Simulation summary

C4TiVZr2 (R3m, #160), chromium replacing vanadium (Cr(V)), 1/4 substitution by r2SCAN meta-GGA → lattice parameter a 3.183 Å, unit-cell edge length c 30.86 Å, mean dopant–neighbour distance over the 6 closest atoms 2.178 Å, atomic volume change ΔΩ/Ω0 0.136 %
Cl6Pb2Pd (P21/c, #14), (001)-oriented surface, t_film = 16.1 Å by BEEF-vdW (remark: doubtful: it includes the strain energy of another functional's geometry) → E_surf 0.20 J/m2